DFT results

RhPd4Cu5 (space group P4/mmm, tetragonal)
functional: PBEsol
electronic DOS in a window of about ±0.4 eV centered on the Fermi energy: 1.101 states/eV per atom
spin polarization near E_F: -10.24 %
maximum local spin moment: 0.696 μ_B

Ca2Pt3AuGe4 (space group C222, orthorhombic), As_Ge (site 1 of 3), on 1 of 12 sublattice sites
functional: r²SCAN
electronic DOS in a window of about ±0.4 eV centered on the Fermi energy: 0.402 states/eV per atom